Calculated properties

Compound & Case & Method & Remark & E$_b$ (>0 bound) vs. interstitial H at 8.3 Å in Si$_{0.75}$Ge$_{0.25}$, E$_F$ = E$_{VBM}$(Si$_{0.75}$Ge$_{0.25}$) [eV] & H binding energy, interstitial reference 8.3 Å into the Si$_{0.75}$Ge$_{0.25}$ (positive = bound), E$_F$ at the Si$_{0.75}$Ge$_{0.25}$ midgap [eV] & Binding energy (positive if bound) relative to interstitial H 8.3 Å into the Si$_{0.75}$Ge$_{0.25}$, Fermi level at the CBM of Si$_{0.75}$Ge$_{0.25}$ [eV] \\
\hline
N on Si's site with added H near the interface of pseudomorphic Si0.75Ge0.25 on Si(001) & 7.9 Å into the Si0.75Ge0.25 from interface 1 & HSE06 & one site in one model; the passivant doesn't stay bonded at the defect; not checked against measurements & 1.36 & 1.97 & 1.19 \\